Crystal & Space group & Case & Functional & Lattice heat conductivity [W/(m·K)] & Lattice thermal conductivity κl in the absence of isotopic disorder [W/(m·K)] & Phonon thermal conductivity κph in grains of size 100 nm [W/(m·K)] & Thermal diffusivity of the lattice [mm²/s] & Heat capacity at constant volume (Cv) [MJ/(m³ K)] & Anharmonic phonon linewidth as a percentage of phonon frequency (weighted by heat capacity) \\
\hline
ytterbium oxybromide & P4/nmm, No. 129 & 300 K & r2SCAN+rVV10 & 5.9 & 6.0 & 4.7 & 3.2 & 1.86 & 1.7 \\